First-principles data

* scandium magnesium germanide (Sc2MgGe2) [P4/mbm, No. 127]: DFT (r2SCAN) C11 159 GPa, C12 50.5 GPa, C13 51.5 GPa, C33 152 GPa, C44 79.9 GPa, C66 79.5 GPa
* lead titanium fluoride (Pb2TiF8) [C2/m, No. 12]: DFT (r2SCAN) hole effective mass m_h* normal to the (001) plane 0.79 mₑ, effective hole mass parallel to b 2.6 mₑ, hole effective mass along [100] 3.2 mₑ
* intermetallic Co4NiAl5 [P4/mmm, No. 123]: DFT (r2SCAN) largest sphere-integrated spin magnetic moment 0.72 Bohr magnetons
* InSnSeI [P3m1, No. 156]: r²SCAN+rVV10 nearest-neighbour Sn–Se distance 2.85 Å, nearest-neighbour In–I distance 3.31 Å
* intermetallic YNi4Zn8 [I4/mmm, No. 139]: DFT (r2SCAN) ρ × λ (worst axis) 14.8 ×10⁻¹⁶ Ω m²
* rubidium gallium antimonide (Rb2GaSb2) [Pnma, No. 62]: r²SCAN+rVV10 average Bader volume per Rb atom 31.1 Å^3, average Bader volume per Ga atom 25.5 Å^3, average Bader volume per Sb atom 51.4 Å^3
* intermetallic Ba3Pt3In [C2/m, No. 12]: DFT (r2SCAN) Pt–Pt nearest-neighbor distance 2.75 Å, nearest-neighbour Pt–In distance 2.77 Å, nearest-neighbour Ba–Pt distance 3.21 Å
* CsCuGeF6 [C2, No. 5]: DFT (r2SCAN) n-type DOS effective mass 0.70 mₑ, 300 K effective density of conduction-band states N_C 1.5e+19 per cm³, gap to the next-higher conduction band 3.04 eV, hole effective mass 22 mₑ, hole density-of-states effective mass 16 mₑ, VB effective density of states at 300 K 1.7e+21 per cm³
* niobium palladium phosphide (NbPdP) [Pnma, No. 62]: DFT (r2SCAN) wavelength of the dip in R(λ) 460 nm, reflectance at the dip 44 %
* rubidium sodium strontium bromide (RbNaSr2Br6) [R3, No. 146]: r²SCAN+rVV10 volume 36.6 Å3/atom
* Li2C2 [Immm]: DFT (r2SCAN) K/G 1.44, longitudinal elastic wave velocity (v_l) 7.89 km/s, speed of sound (transverse waves) 4.73 km/s, mean sound speed 5.23 km/s, Debye temp. 687 K, minimum lattice contribution to the thermal conductivity 1.9 W/(m K)
* magnesium iron vanadium oxide (Mg3Fe4V6O24) [P-1, No. 2]: r²SCAN+U mean atoms-in-molecules (AIM) charge on Mg 1.78 e, mean atoms-in-molecules (AIM) charge on Fe 2.00 e, mean atoms-in-molecules (AIM) charge on V 2.31 e, mean atoms-in-molecules (AIM) charge on O -1.13 e
* sodium titanium fluoride (NaTiF4) [Pbcn, No. 60]: r²SCAN+U K/G 2.20, longitudinal elastic wave velocity (v_l) 5.27 km/s, speed of sound (transverse waves) 2.80 km/s, mean sound speed 3.13 km/s, Debye temp. 395 K, minimum lattice contribution to the thermal conductivity 1.1 W/(m K)
* Hg3Se2F2 [I213, No. 199]: DFT (r2SCAN) computed min. direct gap (incl. SOC) 2.20 eV
* intermetallic CaPdIn [Pnma, No. 62]: DFT (r2SCAN) magnitude of C_Q(In) 156 MHz, highest NQR transition frequency for In 26.0 MHz
* intermetallic LaZr2Pd9 [P4/mmm, No. 123]: DFT (r2SCAN) nearest-neighbour Zr–Pd distance 2.79 Å, Pd–Pd nearest-neighbor distance 2.81 Å, nearest-neighbour La–Pd distance 2.87 Å